Computed values

## Ca₄F₆BrCl in Pm, monoclinic
GGA-PBE results
energy relative to the composition-weighted average of Ca₂F₃Cl and Ca₂F₃Br in their R3m forms: 1.939 meV/atom